Formula & Symmetry & System & Theory & Remark & Result \\
\hline
ordered Ga$_{0.75}$In$_{0.125}$Al$_{0.125}$N & P$\bar{4}$2m & -0.5% biaxial strain in the (001) plane & PET-OMAD-S (machine-learned potential) & - & ΔE vs. the undeformed cell 0.411 meV/atom; average in-plane normal stress (+ tensile, − compressive) -1.157 GPa \\
BaPt5 & P6/mmm & -1.5% biaxial strain in the (0001) plane & MACE-MPA-0 (machine-learned potential) & - & ΔE vs. the undeformed cell 6.356 meV/atom; average in-plane normal stress (+ tensile, − compressive) -3.514 GPa \\
WSSe & - & sheet, -0.8% biaxial strain in its plane & Stillinger-Weber (force field) & - & ΔE vs. the undeformed cell 1.814 meV/atom; mean in-plane stress (σ$_{xx}$ + σ$_{yy}$)/2 (negative in compression) -1.248 N/m \\
Mo2SSeTe2 & P3m1 & -1.5% biaxial strain in the (0001) plane & SevenNet-0+D3(BJ) (machine-learned potential) & - & ΔE vs. the undeformed cell 5.992 meV/atom; average in-plane normal stress (+ tensile, − compressive) -3.042 GPa \\
ordered Sn$_{0.25}$Ge$_{0.5}$Si$_{0.25}$O$_{2}$ & Pmmm & +2% uniaxial strain along [010] & rigid-ion Morse (force field) & - & ΔE vs. the undeformed cell 4.404 meV/atom; uniaxial tensile stress (negative in compression) 7.093 GPa \\
ordered Hf$_{0.5}$Ti$_{0.5}$NiSn & Pmn2$_{1}$ & +3% biaxial strain in the (100) plane & DFT (PBE) & - & ΔE vs. the undeformed cell 22.79 meV/atom; average in-plane normal stress (+ tensile, − compressive) 6.268 GPa \\
LaY2ScO6 & R3 & +1% uniaxial strain along [11-20] & DFT (PBE) & - & ΔE vs. the undeformed cell 0.776 meV/atom; uniaxial tensile stress (negative in compression) 1.799 GPa \\
Ruddlesden–Popper K$_{2}$La$_{2}$Ti$_{3}$O$_{10}$ & - & -0.8% biaxial strain in the (110) plane & DFT (PBE) & - & ΔE vs. the undeformed cell 1.344 meV/atom; average in-plane normal stress (+ tensile, − compressive) -1.756 GPa \\
ordered Cd$_{0.5}$Zn$_{0.5}$Ga$_{2}$O$_{4}$ & C2/m & +1% biaxial strain in the (001) plane & SevenNet-0 (machine-learned potential) & - & ΔE vs. the undeformed cell 2.034 meV/atom; average in-plane normal stress (+ tensile, − compressive) 2.850 GPa \\
zinc telluride (ZnTe) & P6$_{4}$22 & +2.25% biaxial strain in the (0001) plane, other dimensions held & MACE-MPA-0 (machine-learned potential) & - & ΔE vs. the undeformed cell 8.892 meV/atom; average in-plane normal stress (+ tensile, − compressive) 2.277 GPa \\
ordered Zr$_{0.5}$Ti$_{0.5}$O$_{2}$ & Cmmm & +3% uniaxial strain along [001], other dimensions held & DFT-LDA & - & ΔE vs. the undeformed cell 14.33 meV/atom; uniaxial tensile stress (negative in compression) 13.41 GPa \\
MnRh$_{2}$O$_{4}$ & Fd$\bar{3}$m & +4.5% shear strain between [001] and [110] & DFT (PBE) & - & ΔE vs. the undeformed cell 3.728 meV/atom; shear stress τ 2.305 GPa \\
ordered AlSe$_{0.75}$S$_{0.25}$ & P3m1 & +1.6% biaxial strain in the (0001) plane & PET-MAD-S 1.6+D3(BJ) (machine-learned potential) & - & ΔE vs. the undeformed cell 4.775 meV/atom; average in-plane normal stress (+ tensile, − compressive) 1.937 GPa \\
ordered Ga$_{0.4}$In$_{0.2}$Al$_{0.4}$N & R3m & +1% biaxial strain in the (0001) plane & DFT-LDA & - & ΔE vs. the undeformed cell 3.287 meV/atom; average in-plane normal stress (+ tensile, − compressive) 5.759 GPa \\
4H-carborundum & - & +2.4% biaxial strain in the (0001) plane, other dimensions held & PET-OMAD-S+D3(BJ) (machine-learned potential) & - & ΔE vs. the undeformed cell 20.96 meV/atom; average in-plane normal stress (+ tensile, − compressive) 13.07 GPa \\
ordered Ba$_{0.5}$Sr$_{0.5}$ZrO$_{3}$ & Amm2 & +1.5% biaxial strain in the (010) plane & rigid-ion Morse (force field) & doubtful & ΔE vs. the undeformed cell 6.657 meV/atom; average in-plane normal stress (+ tensile, − compressive) 4.750 GPa \\
RhNi$_{2}$Cu$_{2}$Al$_{5}$ & Cm & +3% shear strain between [001] and [010] & PET-OMat-S (machine-learned potential) & - & ΔE vs. the undeformed cell 2.271 meV/atom; shear stress τ 1.747 GPa \\
pyrite-type palladium diantimonide & - & -3% uniaxial strain along [110], other dimensions held & CHGNet 0.3.0 (machine-learned potential) & - & ΔE vs. the undeformed cell 6.807 meV/atom; uniaxial tensile stress (negative in compression) -3.137 GPa \\
Cu$_{2}$CdSnO$_{4}$ & P$\bar{3}$m1 & +1.6% biaxial strain in the (11-20) plane, other dimensions held & DFT-LDA & - & ΔE vs. the undeformed cell 6.337 meV/atom; average in-plane normal stress (+ tensile, − compressive) 4.691 GPa \\
ordered Cd$_{0.5}$Zn$_{0.5}$S$_{0.5}$Se$_{0.5}$ & P3m1 & -2.4% uniaxial strain along [0001], other dimensions held & Stillinger-Weber (force field) & - & ΔE vs. the undeformed cell 5.403 meV/atom; uniaxial tensile stress (negative in compression) -3.090 GPa \\
ordered W$_{0.5}$Mo$_{0.5}$SSe & P3m1 & +1% uniaxial strain along [11-20] & PET-OMat-S+D3(BJ) (machine-learned potential) & - & ΔE vs. the undeformed cell 1.072 meV/atom; uniaxial tensile stress (negative in compression) 1.815 GPa \\
IrCo2 & C2/c & -2.25% biaxial strain in the (001) plane, other dimensions held & MACE-MPA-0 (machine-learned potential) & - & ΔE vs. the undeformed cell 24.19 meV/atom; average in-plane normal stress (+ tensile, − compressive) -15.31 GPa \\
InAl$_{5}$ & C2/m & +4.5% uniaxial strain along [001] & SevenNet-l3i5 (machine-learned potential) & - & ΔE vs. the undeformed cell 2.878 meV/atom; uniaxial tensile stress (negative in compression) 0.859 GPa \\
Ba3Al2Si2 & Immm & +3% biaxial strain in the (010) plane, other dimensions held & DFT (PBEsol) & doubtful & ΔE vs. the undeformed cell 14.21 meV/atom \\